Simulation summary

formula & symmetry & method & remark & result \\
\hline
Al$_2$CdTe$_2$Se$_2$ & C2, No. 5 & PET-OMat-S (machine-learned potential) & - & Voigt–Reuss–Hill shear modulus 17.08 GPa; E$_{VRH}$ 42.90 GPa; Hill-averaged Poisson ratio 0.256; longitudinal acoustic velocity (polycrystalline average) 3.386 km s⁻¹; S-wave velocity of the polycrystalline material 1.941 km s⁻¹; θ$_D$ from elastic constants 205.9 K \\
Cs2NaAsBr2Cl4 & I4/mmm, tetragonal & MACE-MPA-0 (machine-learned potential) & - & Voigt–Reuss–Hill shear modulus 9.85 GPa; E$_{VRH}$ 24.45 GPa; frequency of the highest optical mode at Γ in the computed cell 231.3 cm-1; Hill-averaged Poisson ratio 0.242; longitudinal acoustic velocity (polycrystalline average) 2.912 km s⁻¹; S-wave velocity of the polycrystalline material 1.700 km s⁻¹ \\
MoFeCoSi & F-43m & PET-OMat-S (machine-learned potential) & - & Voigt–Reuss–Hill shear modulus 59.88 GPa; E$_{VRH}$ 165.5 GPa; c$_{11}$ 278.2 GPa; c$_{12}$ 210.5 GPa; c$_{44}$ 87.75 GPa; Hill-averaged Poisson ratio 0.382 \\
Hg$_2$Mg$_2$Se$_3$S & Pm, No. 6 & DFT-PBEsol & - & Voigt–Reuss–Hill shear modulus 14.86 GPa; E$_{VRH}$ 40.62 GPa; frequency of the highest optical mode at Γ in the computed cell 331.8 cm-1; ΔE$_{mix}$ vs. Pmn21 MgHgSe$_2$ and Pmn21 MgHgS$_2$ 14.78 meV atom⁻¹; Hill-averaged Poisson ratio 0.366; longitudinal acoustic velocity (polycrystalline average) 3.543 km s⁻¹ \\
Mg$_2$SeTe & I$\bar{4}$2d, No. 122 & DFT (r2SCAN) & - & Voigt–Reuss–Hill shear modulus 15.76 GPa; E$_{VRH}$ 42.20 GPa; c$_{11}$ 55.88 GPa; c$_{12}$ 37.61 GPa; c$_{13}$ 37.64 GPa \\
Au$_2$Mo$_3$Ta & Amm2, No. 38 & EAM (force field) & doubtful: it relaxed to a cell whose proportions differ from the given one's by over 8% & Voigt–Reuss–Hill shear modulus 55.08 GPa; E$_{VRH}$ 150.3 GPa; frequency of the highest optical mode at Γ in the computed cell 225.7 cm-1; Hill-averaged Poisson ratio 0.365; longitudinal acoustic velocity (polycrystalline average) 4.261 km s⁻¹; S-wave velocity of the polycrystalline material 1.967 km s⁻¹ \\
W$_2$YNaO$_8$ & I$\bar{4}$, No. 82 & DFT-PBEsol & - & Voigt–Reuss–Hill shear modulus 28.81 GPa; E$_{VRH}$ 77.39 GPa; c$_{11}$ 148.7 GPa; c$_{12}$ 68.48 GPa; c$_{13}$ 45.96 GPa \\
ZnLiPd$_6$Pt$_4$ & I4/mmm, No. 139 & MACE-MPA-0 (machine-learned potential) & - & Voigt–Reuss–Hill shear modulus 58.87 GPa; E$_{VRH}$ 157.8 GPa; c$_{11}$ 221.2 GPa; c$_{12}$ 141.1 GPa; c$_{13}$ 142.1 GPa; c$_{33}$ 191.2 GPa \\
AlCuZnHf & F$\bar{4}$3m, No. 216 & HISS & - & Voigt–Reuss–Hill shear modulus 45.88 GPa; E$_{VRH}$ 122.7 GPa; c$_{11}$ 168.4 GPa; c$_{12}$ 104.7 GPa; c$_{44}$ 58.59 GPa; Hill-averaged Poisson ratio 0.338 \\
ScAsS$_3$Se & P1, No. 1 & SevenNet-l3i5 (machine-learned potential) & - & Voigt–Reuss–Hill shear modulus 11.69 GPa; E$_{VRH}$ 29.73 GPa; Hill-averaged Poisson ratio 0.272; longitudinal acoustic velocity (polycrystalline average) 3.402 km s⁻¹; S-wave velocity of the polycrystalline material 1.904 km s⁻¹; θ$_D$ from elastic constants 214.8 K \\
Al$_4$Ba & I4/mmm, No. 139 & PET-OMAD-S (machine-learned potential) & - & Voigt–Reuss–Hill shear modulus 25.75 GPa; E$_{VRH}$ 65.93 GPa; c$_{11}$ 78.37 GPa; c$_{12}$ 33.26 GPa; c$_{13}$ 33.45 GPa; c$_{33}$ 94.47 GPa \\
NiIrMnTa & Pmmm, No. 47 & MACE-MPA-0 (machine-learned potential) & - & Voigt–Reuss–Hill shear modulus 111.8 GPa; E$_{VRH}$ 286.4 GPa; Hill-averaged Poisson ratio 0.280; longitudinal acoustic velocity (polycrystalline average) 5.015 km s⁻¹; S-wave velocity of the polycrystalline material 2.771 km s⁻¹; θ$_D$ from elastic constants 382.6 K \\